Simulation summary

With r²SCAN, we obtain for B1 In1 N2 (P3m1, trigonal) (on the lattice of GaBN2) (remark: without LO-TO splitting) a top zone-centre optical mode of 1412 cm^-1. With PET-OMAD-S (machine-learned potential), we obtain for a sheet of BiSbCl6 (remark: without LO-TO splitting) a top zone-centre optical mode of 259 cm^-1. Calculations on rutile TiO<sub>2</sub> (+0.75% biaxial strain in the (001) plane) with r²SCAN (remark: without LO-TO splitting) yield a top zone-centre optical mode of 798 cm^-1. Measurements on unstrained TiO2 (rutile, P42/mnm) find a highest zone-centre phonon of 826 cm⁻¹ (single crystal, B2g mode). With RPBE, we obtain for MgCu2-type SrAl<sub>2</sub> (remark: without LO-TO splitting) a top zone-centre optical mode of 280 cm^-1.